Computed values

We ran RPBE//rev-vdW-DF2 on an adlayer of atomic Si on Cu(111) (0.9 nm² cell) and found that its mean formation energy per adsorbate at 1.1 per nm², against SiH4(g) and H2(g) is 0.68 eV, its mean formation energy per adsorbate at 13.3 per nm², against SiH4(g) and H2(g) is -0.07 eV and its mean formation energy per adsorbate at 14.4 per nm², against SiH4(g) and H2(g) is -0.07 eV.

When an adlayer of NH on Si-terminated TaSi2(10-12) (1.53 nm² cell) is calculated with RPBE//rev-vdW-DF2 (remark: not checked against measurements; the surface itself rearranges; at best metastable in rev-vdW-DF2), the mean formation energy per adsorbate at 16.4 per nm², against NH3(g) and H2(g) is 0.06 eV.

We ran RPBE//rev-vdW-DF2 on an adsorbed acac layer on Al/Rh-terminated RhAl(110) (1.01 nm² cell, acac: acetylacetonate) (remark: not checked against measurements; the surface itself rearranges) and found that its ΔEf per adsorbate at θ = 4.9 nm⁻² (ref. CH4(g), H2O(g), H2(g)) is 7.29 eV.

We ran RPBE//rev-vdW-DF2 on CN/Ru(10-15) (cell cross-section 1.35 nm^2) and found that its ΔEf per adsorbate at θ = 0.7 nm⁻² (ref. CH4(g), NH3(g), H2(g)) is 1.51 eV, its ΔEf per adsorbate at θ = 3.0 nm⁻² (ref. CH4(g), NH3(g), H2(g)) is 1.72 eV, its ΔEf per adsorbate at θ = 5.9 nm⁻² (ref. CH4(g), NH3(g), H2(g)) is 2.12 eV, its ΔEf per adsorbate at θ = 7.4 nm⁻² (ref. CH4(g), NH3(g), H2(g)) is 2.28 eV and its ΔEf per adsorbate at θ = 8.9 nm⁻² (ref. CH4(g), NH3(g), H2(g)) is 2.46 eV.

We ran RPBE//rev-vdW-DF2 on an adlayer of atomic P on Mo/Si-terminated tetragonal MoSi2(110) (1.25 nm² cell) (remark: not checked against measurements) and found that its mean formation energy per adsorbate at 14.4 per nm², against PH3(g) and H2(g) is -0.16 eV and its mean formation energy per adsorbate at 15.2 per nm², against PH3(g) and H2(g) is -0.10 eV.

When atomic chlorine overlayer on the molybdenum (110) surface (cell cross-section 1.12 nm^2) is calculated with rev-vdW-DF2, the mean energy of formation per adsorbate from Cl2(g) at 10.7 per nm² is -2.56 eV, the mean energy of formation per adsorbate from Cl2(g) at 11.6 per nm² is -2.32 eV and the mean energy of formation per adsorbate from Cl2(g) at 12.5 per nm² is -2.13 eV.

When N-terminated ε-TaN(10-11) covered with atomic chlorine (cell cross-section 1.12 nm^2) is calculated with RPBE//rev-vdW-DF2 (remark: not checked against measurements; the surface itself rearranges; at best metastable in rev-vdW-DF2; a forced packing, past saturation), the mean energy of formation per adsorbate from Cl2(g) at 14.3 per nm² is -0.77 eV.

We ran r2SCAN+rVV10//rev-vdW-DF2 on O-covered NbSi2(10-12) surface with Si termination (atomic O adlayer) (cell cross-section 1.53 nm^2) (remark: not checked against measurements; the surface itself rearranges) and found that its mean energy of formation per adsorbate from O2(g) at 2.0 per nm² is -3.92 eV, its mean energy of formation per adsorbate from O2(g) at 5.9 per nm² is -3.91 eV, its mean energy of formation per adsorbate from O2(g) at 7.8 per nm² is -3.90 eV, its mean energy of formation per adsorbate from O2(g) at 11.7 per nm² is -3.91 eV, its mean energy of formation per adsorbate from O2(g) at 13.7 per nm² is -3.91 eV and its mean energy of formation per adsorbate from O2(g) at 15.6 per nm² is -3.89 eV.

When the SiF* adlayer on Si-terminated ZrSi2(021) (cell axes c < a < b) (cell cross-section 0.92 nm^2) is calculated with rev-vdW-DF2 (remark: not checked against measurements; the surface itself rearranges), the ΔEf per adsorbate at θ = 12.0 nm⁻² (ref. HF(g), SiH4(g), H2(g)) is -1.19 eV.

We ran RPBE//rev-vdW-DF2 on an adlayer of acac on Al-terminated RuAl(100) (1.61 nm² cell, acac: acetylacetonate) (remark: not checked against measurements; lies above a mixture of thinner and denser layers in rev-vdW-DF2) and found that its ΔEf per adsorbate at θ = 1.2 nm⁻² (ref. CH4(g), H2O(g), H2(g)) is 4.65 eV, its ΔEf per adsorbate at θ = 1.9 nm⁻² (ref. CH4(g), H2O(g), H2(g)) is 4.63 eV and its ΔEf per adsorbate at θ = 4.3 nm⁻² (ref. CH4(g), H2O(g), H2(g)) is 6.04 eV.

When an adlayer of atomic C on Si-terminated PtSi(011) (axes b < a < c) (cell cross-section 1.58 nm^2) is calculated with r2SCAN+rVV10//rev-vdW-DF2 (remark: not checked against measurements; the surface itself rearranges; lies above a mixture of thinner and denser layers in rev-vdW-DF2), the mean formation energy per adsorbate at 5.7 per nm², against CH4(g) and H2(g) is 3.31 eV, the mean formation energy per adsorbate at 6.3 per nm², against CH4(g) and H2(g) is 3.39 eV and the mean formation energy per adsorbate at 7.6 per nm², against CH4(g) and H2(g) is 3.46 eV.

We ran RPBE//rev-vdW-DF2 on H-covered Mo3Si(110) surface with Si termination (atomic H adlayer) (cell cross-section 1.35 nm^2) (remark: not checked against measurements; at best metastable in rev-vdW-DF2) and found that its mean energy of formation per adsorbate from H2(g) at 20.7 per nm² is 0.01 eV.

When SiF adlayer on Si-terminated C54-TiSi2(111) (cell cross-section 1.36 nm^2) is calculated with optB88-vdW//rev-vdW-DF2 (remark: not checked against measurements; the surface itself rearranges; lies above a mixture of thinner and denser layers in rev-vdW-DF2), the ΔEf per adsorbate at θ = 2.9 nm⁻² (ref. HF(g), SiH4(g), H2(g)) is -1.36 eV and the ΔEf per adsorbate at θ = 10.3 nm⁻² (ref. HF(g), SiH4(g), H2(g)) is -1.27 eV.

When CH3C adsorbed on Si-terminated tetragonal WSi2(112) (cell cross-section 1.24 nm^2) is calculated with optB88-vdW//rev-vdW-DF2 (remark: not checked against measurements), the mean formation energy per adsorbate at 0.8 per nm², against CH4(g) and H2(g) is 1.32 eV, the mean formation energy per adsorbate at 3.2 per nm², against CH4(g) and H2(g) is 1.38 eV and the mean formation energy per adsorbate at 4.8 per nm², against CH4(g) and H2(g) is 1.54 eV.

We ran RPBE//rev-vdW-DF2 on an adsorption layer of (CH3)3CN on the molybdenum/nitrogen-terminated (001) facet of beta-phase Mo2N (cell cross-section 1.08 nm^2) (remark: not checked against measurements) and found that its ΔEf per adsorbate at θ = 0.9 nm⁻² (ref. CH4(g), NH3(g), H2(g)) is 3.39 eV, its ΔEf per adsorbate at θ = 1.9 nm⁻² (ref. CH4(g), NH3(g), H2(g)) is 3.49 eV, its ΔEf per adsorbate at θ = 2.8 nm⁻² (ref. CH4(g), NH3(g), H2(g)) is 3.89 eV and its ΔEf per adsorbate at θ = 3.7 nm⁻² (ref. CH4(g), NH3(g), H2(g)) is 4.09 eV.

When Al(CH3)/Rh(211) (cell cross-section 1.07 nm^2) is calculated with RPBE//rev-vdW-DF2 (remark: not checked against measurements; at best metastable in rev-vdW-DF2; a forced packing, past saturation), the mean formation energy per adsorbate at 12.2 per nm², against Al(s), CH4(g) and H2(g) is -0.15 eV.